{"compound": "BiNb2S4", "space_group": "Imm2", "system": "(010) surface", "method": "r2SCAN+rVV10", "γ_surf [J/m2]": 0.50}
{"compound": "CoPt2Sn3", "space_group": "P63/mmc, no. 194", "system": "(11-20)-oriented surface", "method": "r²SCAN", "γ_surf [J/m2]": 1.18}
{"compound": "YRh5", "space_group": "P6/mmm, no. 191", "system": "(11-22)-oriented surface", "method": "r²SCAN", "γ_surf [J/m2]": 2.04}
{"compound": "BeZnGe2As4", "space_group": "Pc, no. 7", "system": "(110)-oriented surface", "method": "r²SCAN", "remark": "may be polar", "γ_surf [J/m2]": 0.73}
{"compound": "CuSb", "space_group": "P63/mmc, no. 194", "system": "(10-10)-oriented surface", "method": "r²SCAN", "γ_surf [J/m2]": 0.44}
{"compound": "RbGa3O5", "space_group": "Pna21", "system": "(021) surface", "method": "r²SCAN", "γ_surf [J/m2]": 1.01}
{"compound": "Ba2SrIn2O6", "space_group": "C2/c, no. 15", "system": "(11-1)-oriented surface", "method": "r²SCAN", "remark": "may be polar", "γ_surf [J/m2]": 1.03}
{"compound": "W5O12F6", "space_group": "P1, no. 1", "system": "(010)-oriented surface", "method": "r2SCAN+rVV10", "γ_surf [J/m2]": 0.74}
{"compound": "Pb2Pa2O7", "space_group": "Fd-3m, no. 227", "system": "(111)-oriented surface", "method": "r²SCAN", "γ_surf [J/m2]": 0.59}
{"compound": "KBaAlMoO6", "space_group": "F-43m, no. 216", "system": "(110)-oriented surface", "method": "r²SCAN", "γ_surf [J/m2]": 0.81}
{"compound": "Ti12Ta6Sn5C12Sb4", "space_group": "P-62m", "system": "(0001) surface", "method": "r²SCAN", "γ_surf [J/m2]": 0.14}
{"compound": "NaAgGaAlO4", "space_group": "Pc, no. 7", "system": "(10-1)-oriented surface", "method": "r²SCAN", "γ_surf [J/m2]": 1.19}
{"compound": "ScB4", "space_group": "P4/mbm, no. 127", "system": "(111)-oriented surface", "method": "r²SCAN", "γ_surf [J/m2]": 1.79}
{"compound": "MgBeP4O12", "space_group": "C2221, no. 20", "system": "(221)-oriented surface", "method": "r²SCAN", "remark": "may be polar", "γ_surf [J/m2]": 1.09}
{"compound": "PtTl6Se2", "space_group": "R-3, no. 148", "system": "(0001)-oriented surface", "method": "r2SCAN+rVV10", "γ_surf [J/m2]": 0.27}
{"compound": "Ru3IrGaGe3", "space_group": "R3, no. 146", "system": "(3-1-21)-oriented surface", "method": "r²SCAN", "γ_surf [J/m2]": 1.80}
{"compound": "2H-WSeS", "system": "(0001)-oriented surface", "method": "r2SCAN+rVV10", "γ_surf [J/m2]": 0.21}
{"compound": "CoZn3", "space_group": "I4/mmm", "system": "(114) surface", "method": "r2SCAN+rVV10", "γ_surf [J/m2]": 1.48}
{"compound": "Zr2NbGe2", "space_group": "P4/mbm", "system": "(201) surface", "method": "r²SCAN", "γ_surf [J/m2]": 1.97}
{"compound": "Zn4GeTe5", "space_group": "P3m1", "system": "(11-22) surface", "method": "r2SCAN+rVV10", "remark": "perhaps lowered by a distortion", "γ_surf [J/m2]": 0.46}
{"compound": "Zr6CuAu2", "space_group": "Fmmm, no. 69", "system": "(133)-oriented surface", "method": "r²SCAN", "γ_surf [J/m2]": 1.61}
{"compound": "Bi2B3Br3", "space_group": "I4/mcm, no. 140", "system": "(211)-oriented surface", "method": "r2SCAN+rVV10", "γ_surf [J/m2]": 0.20}
{"compound": "cubic perovskite RbTaO3", "system": "(211)-oriented surface, alt. termination", "method": "r²SCAN", "remark": "may be polar", "γ_surf [J/m2]": 2.06}
{"compound": "Bi12PdTa3O27F", "space_group": "P1, no. 1", "system": "(010)-oriented surface", "method": "r²SCAN", "γ_surf [J/m2]": 0.57}
{"compound": "CaO", "space_group": "P63/mmc, no. 194", "system": "(10-11)-oriented surface", "method": "r²SCAN", "γ_surf [J/m2]": 1.37, "experimental value": "CaO (Fm-3m): mean surface energy 1.31 J/m² (298 K, surface enthalpy)"}
{"compound": "Ba2Pd9Hg", "space_group": "P-6m2, no. 187", "system": "(11-22)-oriented surface", "method": "r2SCAN+rVV10", "γ_surf [J/m2]": 1.35}
{"compound": "Ba2PbCeO6", "space_group": "P21/c, no. 14", "system": "(112)-oriented surface", "method": "r²SCAN", "γ_surf [J/m2]": 0.93}
{"compound": "Gd3Ir2Te", "space_group": "Pmn21", "system": "(010) surface", "method": "r2SCAN+rVV10", "γ_surf [J/m2]": 0.62}
{"compound": "VP2", "space_group": "I4/mcm", "system": "(112) surface", "method": "r²SCAN", "γ_surf [J/m2]": 1.08}
{"compound": "Mn2NiPd5", "space_group": "Cmmm, no. 65", "system": "(110)-oriented surface", "method": "r²SCAN", "γ_surf [J/m2]": 1.74}
{"compound": "AgAu2TaSe4", "space_group": "P-42m, no. 111", "system": "(101)-oriented surface", "method": "r2SCAN+rVV10", "remark": "perhaps lowered by a distortion", "γ_surf [J/m2]": 0.46}
{"compound": "NaReO3", "space_group": "P21/m", "system": "(100) surface", "method": "r²SCAN", "γ_surf [J/m2]": 0.54}